Calculated properties

r²SCAN run on Sc2Nb4Sn3C3 (C2/c) finished: resistivity times mean free path along worst axis = 38.8 ×10⁻¹⁶ Ω m²
r²SCAN run on La4RhCu (P21/m) finished: resistivity times mean free path along worst axis = 39.0 ×10⁻¹⁶ Ω m²
r²SCAN run on Nd7Pt3 (P63mc) finished: resistivity times mean free path along worst axis = 35.5 ×10⁻¹⁶ Ω m²
r²SCAN run on Eu3OsO7 (Cmcm) finished: resistivity times mean free path along worst axis = 306 ×10⁻¹⁶ Ω m², spin polarisation of current = 92 %
r²SCAN run on Sr2Pd6SnP (R-3m) finished: resistivity times mean free path along worst axis = 32.3 ×10⁻¹⁶ Ω m²
r²SCAN run on Na4Sc3US8 (R-3m) finished: resistivity times mean free path along worst axis = 672 ×10⁻¹⁶ Ω m², spin polarisation of current = 99 %
r²SCAN run on V3WFe2 (Cmmm) finished: resistivity times mean free path along worst axis = 12.4 ×10⁻¹⁶ Ω m², spin polarisation of current = -30 %
r²SCAN run on Sc2ZrPt (Cmcm) finished: resistivity times mean free path along worst axis = 31.1 ×10⁻¹⁶ Ω m², spin polarisation of current = -8 %
r²SCAN run on MgMnCu4In2 (P4/mmm) finished: resistivity times mean free path along worst axis = 14.9 ×10⁻¹⁶ Ω m², spin polarisation of current = 48 %
r²SCAN run on Y3Rh5B2 (P4/mbm) finished: resistivity times mean free path along worst axis = 23.6 ×10⁻¹⁶ Ω m²
r²SCAN run on La6Pd2Sn (Immm) finished: resistivity times mean free path along worst axis = 39.8 ×10⁻¹⁶ Ω m²
r²SCAN run on Sc2ZrZn2 (Cmcm) finished: resistivity times mean free path along worst axis = 40.8 ×10⁻¹⁶ Ω m², spin polarisation of current = 8 %
r²SCAN run on Li2BaMg2Ge2 (R-3m) finished: resistivity times mean free path along worst axis = 336 ×10⁻¹⁶ Ω m²
r²SCAN run on Y2IrAgAl4 (Amm2) finished: resistivity times mean free path along worst axis = 44.7 ×10⁻¹⁶ Ω m²
r²SCAN run on Sr3Cu3Zn8 (Immm) finished: resistivity times mean free path along worst axis = 21.8 ×10⁻¹⁶ Ω m²
r²SCAN run on La2Pt4GeP3 (P-4m2) finished: resistivity times mean free path along worst axis = 33.2 ×10⁻¹⁶ Ω m²
r²SCAN run on CuAu4Zn2Ge (R-3m) finished: resistivity times mean free path along worst axis = 10.9 ×10⁻¹⁶ Ω m²
r²SCAN run on Cs3K2UO6 (C2/m) finished: resistivity times mean free path along worst axis = 336 ×10⁻¹⁶ Ω m², spin polarisation of current = -100 %
r²SCAN run on CaNiCu2 (R3m) finished: resistivity times mean free path along worst axis = 22.4 ×10⁻¹⁶ Ω m²
r²SCAN run on Fe4Al3 (I4/mmm) finished: resistivity times mean free path along worst axis = 36.5 ×10⁻¹⁶ Ω m²
r²SCAN run on Pd4As3Se5 (R3) finished: resistivity times mean free path along worst axis = 29.5 ×10⁻¹⁶ Ω m²
r²SCAN run on MgRhAl11 (C2/m) finished: resistivity times mean free path along worst axis = 15.6 ×10⁻¹⁶ Ω m²
r²SCAN+rVV10 run on LaY2Sb (Cmcm) finished: resistivity times mean free path along worst axis = 76.3 ×10⁻¹⁶ Ω m², spin polarisation of current = 78 %
r²SCAN run on ScAu2Sb (P4/mmm) finished: resistivity times mean free path along worst axis = 14.5 ×10⁻¹⁶ Ω m²
r²SCAN run on Ca3PdGe3 (Cmcm) finished: resistivity times mean free path along worst axis = 138 ×10⁻¹⁶ Ω m²
r²SCAN run on La2Sc2Mg15 (R-3m) finished: resistivity times mean free path along worst axis = 27.7 ×10⁻¹⁶ Ω m², spin polarisation of current = -13 %
r²SCAN run on CaLaNi6Pt2B2 (P6/mmm) finished: resistivity times mean free path along worst axis = 22.6 ×10⁻¹⁶ Ω m²
r²SCAN run on Ho3In5 (Cmcm) finished: resistivity times mean free path along worst axis = 30.0 ×10⁻¹⁶ Ω m²
r²SCAN run on La3Cu2Zn (Cmmm) finished: resistivity times mean free path along worst axis = 15.4 ×10⁻¹⁶ Ω m²
r²SCAN run on LaYC4 (C2/m) finished: resistivity times mean free path along worst axis = 15.5 ×10⁻¹⁶ Ω m²
r²SCAN run on Fe2NiPd6 (Fmmm) finished: resistivity times mean free path along worst axis = 13.7 ×10⁻¹⁶ Ω m², spin polarisation of current = 60 %
r²SCAN run on Mg2Ag5Ga4 (P-1) finished: resistivity times mean free path along worst axis = 20.2 ×10⁻¹⁶ Ω m²